Calculations on V_O–F complex near the a-HfO2/a-InGaZn4O7 interface (0.9 Å deep in a-InGaZn4O7, measured from interface 2) with r2SCAN (remark: one site in one model; not checked against measurements) yield a F binding energy relative to interstitial F 6.1 Å into a-InGaZn4O7, positive if bound, E_F at midgap of a-InGaZn4O7 of 3.08 eV and an E_b(F) referenced to F interstitial 6.1 Å inside a-InGaZn4O7, bound > 0, E_F = E_C of a-InGaZn4O7 of 1.99 eV.